DFT results

- CuZnO2 [R-3m], at 12 GPa: PET-OMat-S (machine-learned potential) ΔH relative to Cm -64.86 meV per atom